Q: What does r2SCAN meta-GGA give for the 119Sn Mössbauer spectrum of Y4Sn2Ge (space group C2/m)?
A: The Sn Mössbauer shift δ (w.r.t. CaSnO₃ or SnO₂) is 1.84 mm/s, the quadrupole splitting ΔE_Q of Sn is -1.63 mm/s, the EFG V_zz (Sn) is 19.0 ×10²¹ V/m² and the asymmetry parameter η of the Sn EFG tensor is 0.46.

Q: What does r2SCAN meta-GGA give for tin-119 Mössbauer spectra of Sn₂Zn₄Sr₃ (space group C2/m, monoclinic)?
A: The Sn Mössbauer shift δ (w.r.t. CaSnO₃ or SnO₂) is 1.85 mm/s, the quadrupole splitting ΔE_Q of Sn is -0.20 mm/s, the EFG V_zz (Sn) is 2.36 ×10²¹ V/m² and the asymmetry parameter η of the Sn EFG tensor is 0.22.

Task: estimate the r2SCAN meta-GGA result for tin-119 Mössbauer spectra of SnIr₅Zr₂ (space group Pbam, orthorhombic).
Answer: Sn Mössbauer shift δ (w.r.t. CaSnO₃ or SnO₂) 1.23 mm/s, quadrupole splitting ΔE_Q of Sn 0.46 mm/s, EFG V_zz (Sn) -5.13 ×10²¹ V/m² and asymmetry parameter η of the Sn EFG tensor 0.71

Task: estimate the r2SCAN meta-GGA result for tin-119 Mössbauer spectra of SnAg₂Ca (space group Pmmn, orthorhombic).
Answer: Sn Mössbauer shift δ (w.r.t. CaSnO₃ or SnO₂) 1.89 mm/s, quadrupole splitting ΔE_Q of Sn 0.67 mm/s, EFG V_zz (Sn) -7.96 ×10²¹ V/m² and asymmetry parameter η of the Sn EFG tensor 0.23

Task: estimate the r2SCAN meta-GGA result for tin-119 Mössbauer spectra of SnMg₄La₅ (space group P4/mmm, tetragonal).
Answer: Sn Mössbauer shift δ (w.r.t. CaSnO₃ or SnO₂) 2.02 mm/s, quadrupole splitting ΔE_Q of Sn 0.36 mm/s, EFG V_zz (Sn) -4.33 ×10²¹ V/m² and asymmetry parameter η of the Sn EFG tensor 0.00

Task: estimate the r2SCAN meta-GGA result for tin-119 Mössbauer spectra of Sn₃PtCa₃Ge₂ (space group P6̄2m, hexagonal).
Answer: Sn Mössbauer shift δ (w.r.t. CaSnO₃ or SnO₂) 2.14 mm/s, quadrupole splitting ΔE_Q of Sn 0.96 mm/s, EFG V_zz (Sn) -11.6 ×10²¹ V/m² and asymmetry parameter η of the Sn EFG tensor 0.08

Q: What does r2SCAN meta-GGA give for tin-119 Mössbauer spectra of VSnMgCl₆ (space group P3̄1c, trigonal)?
A: The Sn Mössbauer shift δ (w.r.t. CaSnO₃ or SnO₂) is 4.41 mm/s, the quadrupole splitting ΔE_Q of Sn is 0.13 mm/s, the EFG V_zz (Sn) is -1.55 ×10²¹ V/m² and the asymmetry parameter η of the Sn EFG tensor is 0.00.

Q: What does r2SCAN meta-GGA give for tin-119 Mössbauer spectra of SnAg₃Ba₄ (space group Pmm2, orthorhombic)?
A: The Sn Mössbauer shift δ (w.r.t. CaSnO₃ or SnO₂) is 1.98 mm/s, the quadrupole splitting ΔE_Q of Sn is 1.07 mm/s, the EFG V_zz (Sn) is -12.8 ×10²¹ V/m² and the asymmetry parameter η of the Sn EFG tensor is 0.20.

Q: What does r2SCAN meta-GGA give for tin-119 Mössbauer spectra of Sn₂PdMg₂ (space group I4₁/amd, tetragonal)?
A: The Sn Mössbauer shift δ (w.r.t. CaSnO₃ or SnO₂) is 1.95 mm/s, the quadrupole splitting ΔE_Q of Sn is -1.44 mm/s, the EFG V_zz (Sn) is 17.1 ×10²¹ V/m² and the asymmetry parameter η of the Sn EFG tensor is 0.33.

Q: What does r2SCAN meta-GGA give for tin-119 Mössbauer spectra of SnAu₃Sr₂Ge₄ (space group P4̄m2, tetragonal)?
A: The Sn Mössbauer shift δ (w.r.t. CaSnO₃ or SnO₂) is 2.37 mm/s, the quadrupole splitting ΔE_Q of Sn is 1.38 mm/s, the EFG V_zz (Sn) is -16.7 ×10²¹ V/m² and the asymmetry parameter η of the Sn EFG tensor is 0.00.

Q: What does r²SCAN+rVV10 give for the 119Sn Mössbauer spectrum of RbTiSnCl6 (space group C2)?
A: The Sn Mössbauer shift δ (w.r.t. CaSnO₃ or SnO₂) is 4.09 mm/s, the quadrupole splitting ΔE_Q of Sn is 0.57 mm/s, the EFG V_zz (Sn) is -6.08 ×10²¹ V/m² and the asymmetry parameter η of the Sn EFG tensor is 0.90.

Task: estimate the r²SCAN+rVV10 result for tin-119 Mössbauer spectra of SnY₆Te₅ (space group C2/m, monoclinic).
Answer: Sn Mössbauer shift δ (w.r.t. CaSnO₃ or SnO₂) 1.83 mm/s, quadrupole splitting ΔE_Q of Sn 0.02 mm/s, EFG V_zz (Sn) -0.19 ×10²¹ V/m² and asymmetry parameter η of the Sn EFG tensor 0.50

Task: estimate the r²SCAN+rVV10 result for the 119Sn Mössbauer spectrum of YInSnCl6 (space group P312).
Answer: Sn Mössbauer shift δ (w.r.t. CaSnO₃ or SnO₂) 4.37 mm/s, quadrupole splitting ΔE_Q of Sn -0.15 mm/s, EFG V_zz (Sn) 1.83 ×10²¹ V/m² and asymmetry parameter η of the Sn EFG tensor 0.00

Q: What does r2SCAN meta-GGA give for the 119Sn Mössbauer spectrum of Pd9Al2Sn (space group P4/mmm)?
A: The Sn Mössbauer shift δ (w.r.t. CaSnO₃ or SnO₂) is 1.70 mm/s, the quadrupole splitting ΔE_Q of Sn is -0.14 mm/s, the EFG V_zz (Sn) is 1.65 ×10²¹ V/m² and the asymmetry parameter η of the Sn EFG tensor is 0.00.

Q: What does r2SCAN meta-GGA give for tin-119 Mössbauer spectra of Sn₂MnNa₂S₆ (space group C2/m, monoclinic)?
A: The Sn Mössbauer shift δ (w.r.t. CaSnO₃ or SnO₂) is 1.09 mm/s, the quadrupole splitting ΔE_Q of Sn is -0.26 mm/s, the EFG V_zz (Sn) is 3.15 ×10²¹ V/m² and the asymmetry parameter η of the Sn EFG tensor is 0.09.

Q: What does r2SCAN meta-GGA give for tin-119 Mössbauer spectra of Cu₃SnP₄O₁₆ (space group Pm, monoclinic)?
A: The Sn Mössbauer shift δ (w.r.t. CaSnO₃ or SnO₂) is -0.06 mm/s, the quadrupole splitting ΔE_Q of Sn is -1.07 mm/s, the EFG V_zz (Sn) is 12.9 ×10²¹ V/m² and the asymmetry parameter η of the Sn EFG tensor is 0.04.